DFT results

CuGePS (Pca21) by an independent-particle absorption spectrum (r2SCAN+rVV10, shifted to HSE06's gap) → theoretical height of the onset of absorption above the band gap 0.55 eV, birefringence at 589 nm 0.283, refractive index at 589 nm 4.03
Cd5TeS4 (I-4) by an independent-particle absorption spectrum (r2SCAN, shifted to HSE06's gap) → theoretical height of the onset of absorption above the band gap 0.04 eV, birefringence at 589 nm 0.014, refractive index at 589 nm 2.67